DFT results

amorphous HfF4, reaction Hf(CH3)4* → Hf vacancy + Hf(CH3)4(g) at a top Hf atom (originally bonded to 6 F), 1.39 nm² cell by HSE06-D3(BJ)//r2SCAN+rVV10 (remark: not checked against measurements; one site of one small amorphous model) -> desorption energy (E_des) of the etch product 1.82 eV
beta-trisilicon tetranitride, substitutional osmium impurity at the silicon site, net spin 1 μB at charge -1 and 0 μB at charge -2, in a metastable form at charge -1 by HISS (remark: one charge is never the lowest (negative U); the spin is unsure; this method missed its lab check) -> E(-/2-) - E_VBM 2.41 eV, E_CBM - E(-/2-) 4.22 eV
SiH2Cl* dissociation to SiHCl* + H* over the hexagonal MoSi2(10-11) surface with Si termination by harmonic transition-state theory on r2SCAN+rVV10//rev-vdW-DF2 (remark: the same calculation in rev-vdW-DF2 missed its lab check on barriers; no saddle, as the path falls straight to the products) -> log10 of the backward rate constant in site⁻¹ s⁻¹ at 300 °C and unit coverages 7.1
the gas-phase dissociative electron attachment e⁻ + GeCl3(OSiH3) → GeCl3⁻ + SiH3O by PBE0-D3(BJ)//ωB97X-D3(BJ) (remark: not checked against measurements) -> thermochemical threshold at 0 K 0.38 eV